At the r2SCAN level, Ag₄AlF₇ (C2/m) (remark: elastically unstable) shows a density of 5.87 g cm⁻³.